Computed values

Calculations on a complex of a magnesium vacancy and a nitrogen-for-oxygen substitution in MgO (charge -2, spin 1/2, about C4v symmetry, nucleus: Mg with 5 O at 2.07 to 2.11 Å and 1 N at 2.10 Å, 2.1 Å from the atom with the most spin) with r2SCAN on HSE06 geometries yield a ²⁵Mg nuclear quadrupole coupling constant of 0.77 MHz and a net unpaired spin inside the atomic Voronoi polyhedron of 0.055 electrons.